Calculated properties

crystal & case & functional & remark & result \\
\hline
amorphous Si60La40 oxide & - & r2SCAN+rVV10 & a learned potential made the glass & dens. 4.25 g/cc \\
Zn$_{0.49}$Si$_{0.3}$In$_{0.21}$O$_{1.41}$ glass & - & r2SCAN+rVV10 & a learned potential made the glass & minimum thermal conductivity at 300 K (Cahill-Pohl model) 0.95 W/m·K; high-temperature minimum thermal conductivity (Cahill model) 1.1 W/m·K; compressional wave velocity 5.15 km/s; shear wave velocity 2.58 km/s \\
amorphous Zn52Ga24Al17Zr7 oxide & - & r2SCAN+rVV10 & a learned potential made the glass & high-frequency dielectric constant 3.68; static dielectric constant κ 12.5 \\
amorphous Al60Si22Ti18 oxide & - & r2SCAN+rVV10 & a learned potential made the glass & harmonic phonon specific heat at 500 K 0.956 J/(g K); harmonic phonon specific heat at 600 K 1.01 J/(g K) \\
amorphous Zr2Al2O7 & interstitial Cu, mean over sites & HSE06 hybrid DFT & this method failed its lab check; a learned potential made the glass & effective correlation energy U for charge state +2 1.96 eV \\
amorphous Mg38Al31Si31 oxide & - & r2SCAN+rVV10 & a learned potential made the glass & harmonic phonon specific heat at 100 K 0.263 J/(g K); harmonic phonon specific heat at 150 K 0.440 J/(g K); harmonic phonon specific heat at 200 K 0.588 J/(g K); harmonic phonon specific heat at 250 K 0.709 J/(g K); harmonic phonon specific heat at 300 K 0.804 J/(g K); harmonic phonon specific heat at 400 K 0.939 J/(g K) \\
silicon zirconium hafnium aluminum oxynitride glass (Si$_{0.3}$Zr$_{0.27}$Hf$_{0.24}$Al$_{0.19}$O$_{1.138}$N$_{0.511}$) & - & r2SCAN+rVV10 & a learned potential made the glass & harmonic phonon specific heat at 500 K 0.524 J/(g K); harmonic phonon specific heat at 600 K 0.549 J/(g K) \\
Hf$_{0.72}$W$_{0.28}$O$_{2.28}$ glass & - & r2SCAN+rVV10 & a learned potential made the glass & harmonic phonon specific heat at 500 K 0.333 J/(g K); harmonic phonon specific heat at 600 K 0.345 J/(g K) \\